Relaxed structures from a DFT study of C on Al's site at the threading screw (c-type) dislocation in AlN (P63mc)

They can include metastable forms and reference structures, such as a clean host or a free molecule. Learned potentials proposed many of the starting structures, and made any amorphous part.

The defect in the dipole's cell (Al335CN336, charge -1), relaxed in r2SCAN:
672
Lattice="17.0646 -18.8737 2.4891 20.2065 18.8737 -2.4891 0 0 9.9566" pbc="T T T"
N 26.64 11.674 -1.41
N 17.363 11.689 -1.338
N 15.809 14.365 -1.337
N 20.45 11.697 -1.208
N 23.547 11.69 -1.232
N 18.894 14.415 -1.115
N 21.997 14.404 -1.055
Al 14.23 9.896 -1.031
Al 26.671 9.868 -0.862
Al 15.801 7.227 -0.822
Al 17.344 9.898 -0.769
Al 15.778 12.572 -0.839
N 20.439 17.111 -0.81
Al 25.122 7.173 -0.726
Al 20.448 9.893 -0.65
Al 23.56 9.883 -0.682
Al 25.114 12.573 -0.672
Al 18.899 7.197 -0.639
Al 22.009 7.189 -0.605
Al 18.887 12.596 -0.632
Al 22 12.585 -0.576
Al 17.349 4.507 -0.547
Al 23.574 4.488 -0.484
Al 17.313 15.288 -0.54
Al 20.455 4.498 -0.447
Al 20.437 15.281 -0.402
Al 18.906 1.809 -0.216
Al 22.015 1.801 -0.197
N 31.305 1.905 -0.106
N 4.916 4.508 -0.114
Al 23.555 -0.888 0.136
Al 1.805 0.885 0.077
Al 4.897 0.882 0.084
Al 35.976 0.886 0.116
N 7.981 4.614 0.092
Al 14.124 -0.924 0.207
Al 7.938 0.926 0.248
Al 32.806 0.943 0.219
N 9.333 2.073 0.17
N 32.833 4.531 0.178
Al 26.649 -0.937 0.281
N 9.597 7.206 0.398
Al 15.772 -3.581 0.5
Al 25.096 -3.59 0.527
Al 6.453 3.596 0.476
N 11.154 9.888 0.535
N 11.066 -4.504 0.605
N 29.799 -4.524 0.635
Al 29.702 -1.089 0.595
N 11.158 4.504 0.588
Al 11.062 1.496 0.672
N 29.683 4.478 0.703
Al 12.667 -3.532 0.829
Al 7.979 6.35 0.803
N 12.709 7.205 0.757
Al 26.619 -6.316 0.879
Al 28.142 -3.689 0.895
Al 31.324 3.523 0.863
Al 9.448 3.771 0.88
N 28.183 7.188 0.899
N 14.257 9.902 0.871
N 31.439 -1.878 1.011
N 12.871 1.962 1.042
N 26.631 9.874 1.038
N 7.974 -4.492 1.059
N 14.281 4.555 1.101
N 15.816 7.215 1.079
N 17.355 9.913 1.131
N 15.793 12.623 1.056
Al 11.129 -6.291 1.183
N 9.555 -1.745 1.224
N 26.588 4.515 1.17
Al 11.118 6.306 1.164
N 25.072 7.196 1.171
N 23.537 9.898 1.219
N 25.087 12.594 1.231
Al 9.57 -9.003 1.326
Al 29.739 -6.292 1.252
N 4.895 -4.48 1.347
Al 29.778 6.263 1.285
N 18.898 7.19 1.261
N 21.99 7.188 1.297
Al 12.672 9.003 1.311
N 20.445 9.902 1.25
N 18.896 12.618 1.266
N 21.991 12.605 1.324
N 17.329 15.325 1.349
N 17.344 4.477 1.353
N 23.531 4.48 1.417
Al 9.561 -3.626 1.515
N 6.424 -1.779 1.527
N 20.438 4.477 1.454
Al 28.221 8.973 1.479
Al 14.216 11.699 1.458
N 20.436 15.307 1.497
Al 8.013 -6.309 1.557
Al 31.266 -3.601 1.574
N 34.379 -1.731 1.605
N 15.768 1.749 1.589
N 24.994 1.772 1.626
N 27.918 1.852 1.597
Al 12.704 3.682 1.56
Al 14.236 6.348 1.576
Al 15.784 9.014 1.618
N 3.343 -1.771 1.662
N 18.874 1.77 1.685
N 21.963 1.771 1.705
Al 28.15 3.672 1.695
Al 26.648 6.31 1.668
Al 25.099 8.985 1.733
Al 26.648 11.646 1.672
Al 17.323 11.71 1.736
Al 15.72 14.432 1.7
Al 17.333 6.301 1.819
Al 18.886 8.999 1.802
Al 21.994 8.993 1.844
Al 23.546 11.685 1.846
Al 6.462 -3.614 1.916
Al 15.773 3.609 1.922
Al 20.441 6.297 1.927
Al 23.549 6.295 1.886
Al 20.433 11.695 1.868
N 17.306 -0.93 2.002
N 20.43 -0.925 1.998
N 23.54 -0.931 2.044
N 1.801 0.925 1.977
N 4.901 0.928 1.99
N 35.959 0.934 2.009
Al 25.097 3.604 2.008
Al 18.857 14.4 1.959
Al 21.985 14.383 2.021
Al 3.348 -3.602 2.071
N 14.098 -0.976 2.127
N 7.943 0.937 2.112
N 32.767 0.985 2.141
Al 18.883 3.602 2.089
Al 21.991 3.601 2.115
Al 7.877 -0.889 2.223
N 26.62 -0.947 2.159
Al 32.734 -0.922 2.214
Al 10.669 -0.726 2.2
Al 29.203 0.632 2.157
Al 14.137 0.947 2.193
N 18.872 -14.371 2.321
N 18.874 -3.61 2.268
N 21.989 -3.613 2.286
Al 4.885 -0.913 2.332
Al 17.316 0.91 2.348
Al 20.412 17.074 2.258
N 15.753 -14.363 2.406
N 20.431 -6.293 2.442
N 15.754 -3.618 2.396
N 25.098 -3.623 2.431
Al 1.787 -0.909 2.365
Al 35.934 -0.903 2.356
Al 20.423 0.909 2.389
Al 23.499 0.909 2.399
Al 26.453 0.894 2.35
N 10.968 0.99 2.428
N 6.473 3.62 2.382
N 17.318 -11.682 2.506
N 20.428 -11.676 2.479
N 18.875 -8.986 2.518
N 17.319 -6.298 2.495
N 23.545 -6.301 2.537
N 23.523 -11.646 2.6
N 15.766 -8.999 2.631
N 21.981 -8.976 2.551
N 29.674 -1.078 2.636
N 14.201 -11.67 2.683
N 25.099 -8.997 2.73
N 14.208 -6.339 2.695
N 12.638 -3.682 2.734
Al 15.746 -1.768 2.736
Al 18.876 -1.781 2.677
Al 21.989 -1.784 2.699
Al 3.351 1.782 2.665
Al 34.396 1.779 2.748
N 9.554 3.694 2.739
N 8.025 6.325 2.703
Al 20.421 -15.294 2.846
N 26.644 -6.334 2.776
N 28.174 -3.717 2.76
Al 25.09 -1.787 2.819
Al 6.432 1.784 2.77
N 31.295 3.691 2.766
Al 17.318 -15.291 2.859
N 12.639 -8.992 2.887
Al 20.434 -4.476 2.921
Al 14.21 -15.284 3.009
Al 18.876 -12.594 3.025
N 11.07 -11.68 2.997
Al 17.332 -4.478 2.973
Al 23.536 -4.481 3.006
Al 9.492 1.848 3.043
Al 4.907 4.486 2.961
Al 15.773 -12.591 3.123
Al 21.97 -12.585 3.074
Al 17.334 -9.896 3.141
Al 20.428 -9.885 3.105
Al 18.884 -7.182 3.073
Al 21.979 -7.174 3.099
N 11.082 -6.303 3.085
Al 28.138 -1.886 3.11
N 11.16 6.278 3.066
Al 23.515 -9.869 3.22
N 9.53 -8.992 3.225
Al 15.791 -7.205 3.195
N 29.773 -6.287 3.152
Al 14.244 -4.539 3.181
Al 7.977 4.523 3.223
Al 32.889 4.53 3.232
N 29.742 6.311 3.184
N 12.711 8.975 3.212
Al 14.229 -9.891 3.322
Al 25.072 -7.197 3.273
Al 26.607 -4.525 3.264
Al 12.728 -1.959 3.32
Al 31.358 1.942 3.288
Al 12.67 -12.584 3.367
N 9.42 -3.728 3.385
N 28.19 8.987 3.38
N 14.263 11.681 3.355
Al 26.633 -9.875 3.469
Al 12.678 -7.205 3.48
N 7.953 -6.333 3.458
N 31.266 -3.496 3.479
N 12.674 3.525 3.459
N 14.252 6.276 3.471
Al 9.566 7.195 3.469
N 15.808 8.983 3.516
Al 11.119 -9.903 3.625
Al 28.182 -7.185 3.572
N 28.096 3.774 3.556
N 26.605 6.335 3.572
N 25.076 8.995 3.635
Al 11.124 9.893 3.616
N 17.352 11.701 3.632
N 26.631 11.667 3.574
N 15.796 14.434 3.589
Al 11.1 -4.516 3.67
Al 29.695 -4.491 3.724
N 29.638 1.331 3.741
Al 11.075 4.499 3.685
N 17.349 6.273 3.718
N 18.899 8.986 3.701
N 21.991 8.988 3.746
N 23.541 11.7 3.748
Al 9.564 -7.214 3.843
N 6.422 -3.58 3.826
N 10.961 -1.379 3.799
N 15.79 3.565 3.813
Al 29.772 4.526 3.772
N 20.443 6.278 3.827
N 23.533 6.28 3.789
Al 12.664 7.196 3.847
N 20.445 11.699 3.77
N 25.082 3.581 3.918
Al 14.226 9.895 3.95
N 18.888 14.412 3.864
N 21.998 14.407 3.923
N 3.33 -3.573 3.971
N 18.889 3.575 3.988
N 21.985 3.575 4.016
Al 28.222 7.193 3.97
Al 30.866 -1.67 4.121
N 7.899 -0.872 4.071
N 32.673 -0.883 4.146
N 14.133 0.867 4.109
Al 26.661 9.87 4.121
Al 15.772 12.61 4.108
Al 7.962 -4.599 4.175
Al 9.283 -2.058 4.207
N 4.873 -0.88 4.231
N 35.917 -0.874 4.248
N 17.314 0.878 4.241
N 26.56 0.869 4.2
Al 14.202 4.493 4.154
Al 15.777 7.199 4.155
Al 17.332 9.9 4.203
N 20.453 17.11 4.16
N 1.778 -0.88 4.264
N 20.43 0.882 4.289
N 23.524 0.881 4.301
Al 12.476 1.773 4.272
Al 28.001 2.031 4.254
Al 26.623 4.59 4.298
Al 18.884 7.196 4.336
Al 25.093 7.214 4.26
Al 20.44 9.894 4.327
Al 23.549 9.896 4.299
Al 18.883 12.594 4.344
Al 25.112 12.579 4.307
Al 4.891 -4.505 4.425
Al 17.318 4.498 4.429
Al 21.995 7.195 4.375
Al 21.996 12.589 4.403
Al 17.317 15.291 4.437
Al 20.438 4.5 4.53
Al 23.549 4.499 4.492
N 15.812 -1.823 4.632
N 18.901 -1.809 4.576
N 22.016 -1.808 4.6
Al 34.287 -1.785 4.621
N 3.381 1.809 4.566
Al 15.715 1.805 4.608
N 34.465 1.834 4.637
Al 20.44 15.281 4.572
N 20.428 -15.262 4.747
Al 3.332 -1.808 4.745
Al 6.424 -1.812 4.662
N 25.153 -1.807 4.72
N 6.516 1.807 4.671
N 17.316 -15.257 4.759
N 20.449 -4.495 4.822
Al 18.869 1.809 4.756
Al 21.985 1.809 4.792
Al 25.084 1.808 4.76
N 14.199 -15.243 4.905
N 18.88 -12.575 4.925
N 17.337 -4.504 4.873
N 23.57 -4.499 4.908
N 9.697 1.855 4.901
N 4.94 4.499 4.864
N 15.765 -12.568 5.023
N 21.987 -12.57 4.976
N 17.332 -9.892 5.041
N 20.438 -9.881 5.006
N 18.888 -7.191 4.973
N 21.999 -7.185 5
N 28.283 -1.907 4.954
N 23.544 -9.876 5.119
N 15.791 -7.224 5.094
N 14.27 -4.612 5.078
Al 17.356 -0.882 5.074
Al 20.456 -0.883 5.076
Al 23.577 -0.883 5.122
Al 1.818 0.885 5.054
Al 4.932 0.879 5.073
Al 35.993 0.889 5.077
N 31.574 2.084 5.122
N 8.058 4.514 5.114
N 32.908 4.615 5.129
Al 17.311 -17.089 5.162
N 14.212 -9.874 5.221
N 25.109 -7.206 5.172
N 26.678 -4.537 5.158
N 12.915 -2.073 5.153
Al 14.311 -0.928 5.232
Al 26.77 -0.906 5.243
Al 8.126 0.921 5.177
Al 32.955 0.939 5.231
N 12.655 -12.534 5.26
Al 18.897 -3.576 5.348
Al 18.873 -14.393 5.398
N 26.668 -9.89 5.368
N 12.65 -7.203 5.382
Al 22.004 -3.575 5.366
N 9.611 7.194 5.367
Al 15.77 -14.392 5.484
N 11.092 -9.883 5.525
N 28.233 -7.204 5.471
Al 20.441 -6.273 5.521
Al 15.797 -3.595 5.462
Al 25.115 -3.573 5.515
Al 29.951 1.254 5.549
Al 6.478 3.579 5.47
N 11.156 9.881 5.514
Al 17.333 -11.695 5.584
Al 20.427 -11.686 5.557
Al 18.886 -8.984 5.595
Al 21.98 -8.972 5.632
Al 17.344 -6.285 5.57
Al 23.544 -6.274 5.617
N 11.089 -4.502 5.57
N 29.81 -4.506 5.622
N 11.18 4.5 5.579
Al 23.515 -11.669 5.688
Al 15.797 -9.003 5.711
N 9.536 -7.201 5.744
Al 11.184 -1.501 5.651
N 29.752 4.525 5.658
N 12.706 7.191 5.744
Al 14.234 -11.676 5.758
Al 25.082 -8.985 5.81
Al 14.269 -6.348 5.787
Al 28.196 -3.551 5.84
Al 9.581 3.527 5.801
Al 8.019 6.295 5.774
N 14.261 9.883 5.848
Al 26.639 -6.292 5.856
Al 12.801 -3.771 5.863
Al 31.429 3.739 5.892
N 28.192 7.198 5.873
Al 12.679 -8.996 5.965
N 9.373 -1.961 6.02
N 14.271 4.487 6.037
N 26.644 9.893 6.02
N 15.843 12.55 6.012
Al 11.127 -11.679 6.08
Al 11.129 -6.304 6.149
N 7.962 -4.553 6.08
N 28.232 1.84 6.12
N 15.812 7.191 6.051
N 17.367 9.882 6.104
Al 29.736 -6.276 6.238
N 12.689 1.741 6.205
N 26.656 4.497 6.199
Al 11.116 6.286 6.154
N 18.905 7.181 6.238
N 25.094 7.189 6.161
N 20.454 9.894 6.229
N 23.547 9.897 6.2
N 18.912 12.603 6.247
N 25.102 12.603 6.207
Al 9.573 -8.997 6.302
N 4.894 -4.472 6.325
N 17.349 4.478 6.332
Al 29.784 6.285 6.269
N 22.001 7.182 6.276
Al 12.674 8.991 6.29
N 22.004 12.603 6.303
N 17.37 15.308 6.348
N 31.187 -1.618 6.383
N 20.454 4.472 6.433
N 23.561 4.465 6.394
Al 14.235 11.677 6.426
Al 9.541 -3.682 6.54
Al 31.263 -3.569 6.544
N 34.416 -1.753 6.528
N 15.823 1.777 6.513
Al 12.684 3.622 6.493
Al 14.232 6.304 6.53
Al 28.228 8.982 6.458
N 20.464 15.305 6.472
Al 8.008 -6.345 6.559
N 3.359 -1.767 6.647
N 6.473 -1.749 6.559
Al 28.257 3.585 6.638
Al 15.786 8.994 6.59
N 25.17 1.746 6.656
N 18.905 1.772 6.658
N 22.02 1.768 6.692
Al 26.679 6.301 6.67
Al 25.114 8.988 6.715
Al 17.352 11.665 6.716
Al 26.673 11.677 6.65
Al 15.834 14.287 6.72
Al 17.338 6.299 6.797
Al 18.897 8.985 6.78
Al 22.005 8.988 6.823
Al 20.45 11.687 6.847
Al 23.562 11.686 6.824
Al 6.469 -3.608 6.896
Al 15.783 3.612 6.9
Al 20.451 6.291 6.905
Al 23.564 6.286 6.865
Al 18.899 14.383 6.941
N 17.354 -0.929 6.98
N 20.463 -0.923 6.977
N 23.592 -0.931 7.018
N 1.83 0.926 6.954
N 4.946 0.93 6.968
N 36.011 0.939 6.982
Al 25.139 3.593 6.997
Al 22.009 14.38 6.999
N 17.336 -17.058 7.059
Al 3.352 -3.599 7.053
N 14.306 -0.941 7.098
N 30.329 0.477 7.135
N 8.151 0.974 7.098
N 33.007 0.99 7.094
Al 18.896 3.603 7.065
Al 22.014 3.598 7.099
N 18.892 -3.609 7.248
N 26.799 -0.953 7.16
Al 8.106 -0.947 7.166
Al 32.979 -0.821 7.231
Al 11.581 0.717 7.183
Al 14.372 0.886 7.209
Al 20.466 17.07 7.244
N 18.885 -14.373 7.299
N 22.008 -3.609 7.265
Al 1.805 -0.908 7.341
Al 4.924 -0.91 7.313
Al 35.972 -0.899 7.323
C 30.47 -0.809 7.309
Al 17.363 0.913 7.322
Al 26.834 0.95 7.297
N 15.771 -14.361 7.384
N 20.441 -6.294 7.422
N 15.778 -3.62 7.369
N 25.132 -3.61 7.412
N 11.278 -0.999 7.41
Al 20.463 0.91 7.366
Al 23.596 0.908 7.371
N 6.494 3.617 7.366
N 17.327 -11.68 7.485
N 20.44 -11.681 7.459
N 18.883 -8.988 7.497
N 21.993 -8.983 7.531
N 17.33 -6.3 7.471
N 23.557 -6.296 7.517
N 23.549 -11.675 7.585
N 15.776 -8.989 7.611
Al 3.379 1.783 7.64
N 14.222 -11.642 7.658
N 25.107 -8.999 7.708
N 14.225 -6.324 7.688
N 26.664 -6.328 7.75
N 12.696 -3.697 7.723
N 28.246 -3.681 7.738
Al 18.908 -1.779 7.659
Al 22.024 -1.777 7.675
Al 6.505 1.767 7.705
N 31.305 3.63 7.74
N 9.61 3.679 7.707
N 8.037 6.336 7.666
Al 17.33 -15.291 7.838
Al 20.436 -15.295 7.824
Al 15.82 -1.785 7.757
Al 25.167 -1.759 7.767
Al 34.49 1.808 7.777
N 12.646 -8.98 7.866
Al 17.347 -4.483 7.948
Al 20.45 -4.475 7.899
Al 4.918 4.48 7.942
Al 14.229 -15.278 7.98
Al 18.884 -12.595 8.004
N 11.088 -11.659 7.983
Al 23.559 -4.471 7.983
Al 12.756 -1.851 8.029
Al 31.419 1.772 8.023
Al 15.782 -12.586 8.098
Al 21.983 -12.594 8.056
Al 17.34 -9.894 8.121
Al 20.435 -9.887 8.084
Al 18.892 -7.183 8.051
Al 21.99 -7.176 8.077
N 11.087 -6.278 8.05
N 29.781 -6.309 8.136
N 11.163 6.3 8.056
Al 23.529 -9.884 8.197
N 9.537 -8.972 8.204
Al 15.802 -7.199 8.183
Al 25.085 -7.193 8.247
Al 14.273 -4.523 8.209
Al 26.649 -4.513 8.216
Al 28.232 -1.899 8.193
Al 8.004 4.537 8.153
Al 32.881 4.485 8.244
N 29.733 6.237 8.172
N 12.713 8.986 8.189
Al 14.238 -9.874 8.304
Al 9.521 1.957 8.294
N 14.269 11.674 8.326
Al 12.703 -12.538 8.356
Al 26.636 -9.887 8.445
N 31.445 -3.746 8.407
N 9.572 -3.527 8.438
N 12.825 3.726 8.363
N 14.292 6.331 8.431
N 28.194 8.963 8.359
Al 12.682 -7.193 8.454
N 7.994 -6.276 8.454
N 30.022 -1.357 8.476
Al 9.567 7.2 8.452
N 15.82 8.998 8.491
Al 11.124 -9.887 8.608
Al 28.188 -7.194 8.554
N 28.206 3.404 8.562
Al 11.146 4.514 8.645
N 26.651 6.245 8.563
N 25.094 8.971 8.612
Al 11.122 9.891 8.593
Al 11.171 -4.499 8.668
Al 29.766 -4.517 8.702
N 17.362 6.281 8.7
N 18.908 8.983 8.682
N 21.999 8.982 8.724
Al 9.582 -7.195 8.834
N 6.455 -3.565 8.787
N 11.286 1.373 8.778
N 15.821 3.578 8.81
Al 29.78 4.416 8.764
N 20.454 6.275 8.806
N 23.547 6.266 8.763
Al 12.68 7.21 8.813
N 25.098 3.549 8.888
N 3.355 -3.573 8.951
N 18.909 3.575 8.964
N 22.003 3.572 8.997
Al 28.233 7.163 8.958
Al 8.042 -4.493 9.133
N 8.113 -0.868 9.082
N 32.973 -0.85 9.063
N 14.347 0.869 9.055
Al 31.602 -2.073 9.188
Al 9.768 -1.775 9.246
N 1.817 -0.879 9.241
N 4.932 -0.878 9.207
N 35.999 -0.871 9.225
N 26.705 0.821 9.223
N 17.369 0.878 9.221
Al 12.962 2.057 9.187
Al 26.711 4.438 9.24
Al 14.282 4.598 9.153
N 20.455 0.879 9.263
N 23.56 0.867 9.261
Al 4.925 -4.495 9.4
N 3.357 1.812 9.539
Al 6.53 -1.805 9.579
N 18.876 -1.807 9.56
N 21.999 -1.81 9.576
N 6.44 1.824 9.601
Al 15.819 1.811 9.649
N 17.328 -15.254 9.739
N 20.441 -15.26 9.724
Al 3.376 -1.807 9.716
N 15.735 -1.808 9.659
N 25.107 -1.829 9.667
Al 34.437 -1.789 9.663
Al 28.339 1.561 9.747
Al 25.146 1.785 9.685
N 34.419 1.824 9.675
N 20.436 -4.495 9.8
N 14.22 -15.235 9.886
N 18.881 -12.572 9.904
N 17.312 -4.497 9.852
N 23.554 -4.505 9.884
N 12.553 -1.858 9.887
N 15.767 -12.56 9.998
N 21.991 -12.574 9.956
N 17.324 -9.882 10.02
N 20.435 -9.881 9.984
N 18.877 -7.187 9.952
N 21.99 -7.186 9.977
Al 17.344 -17.086 10.143
N 23.54 -9.878 10.094
N 15.765 -7.197 10.08
N 25.097 -7.217 10.146
N 26.643 -4.577 10.113
N 14.191 -4.517 10.1
N 28.116 -2.016 10.053
Al 17.321 -0.88 10.063
Al 20.442 -0.884 10.053
N 14.204 -9.878 10.203
N 12.652 -12.566 10.253
N 26.665 -9.889 10.347
Al 18.882 -3.576 10.325
Al 21.992 -3.577 10.342
Al 18.883 -14.391 10.377
N 12.634 -7.2 10.353
Al 15.78 -14.379 10.461
Al 20.429 -11.686 10.535
N 11.085 -9.901 10.507
N 28.224 -7.209 10.454
Al 20.433 -6.273 10.499
Al 17.332 -11.687 10.563
Al 18.882 -8.98 10.574
Al 21.977 -8.973 10.607
Al 17.331 -6.278 10.552
Al 23.535 -6.279 10.592
Al 14.229 -11.684 10.742
Al 23.519 -11.67 10.657
Al 15.783 -8.989 10.69
N 9.538 -7.2 10.731
Al 25.076 -8.99 10.786
Al 14.227 -6.298 10.76
Al 12.67 -8.995 10.943
Al 11.115 -11.709 11.057
N 17.319 -17.058 12.043
